Calculated properties

[rev-vdW-DF2] solid Mn(C10H27Si3)(C9H21Si2) (C10H27Si3 has SMILES C[Si](C)(C)[C-]([Si](C)(C)C)[Si](C)(C)C, C9H21Si2 has SMILES C[Si](C)(C)C=C[CH-][Si](C)(C)C), molecular crystal, space group P-1, 2 formula units per primitive cell: mean Mn–C bond distance = 2.222 Å, closest intermolecular H···H contact = 2.14 Å, closest approach of carbon and hydrogen atoms in different molecules = 2.88 Å, closest intermolecular C···C contact = 3.61 Å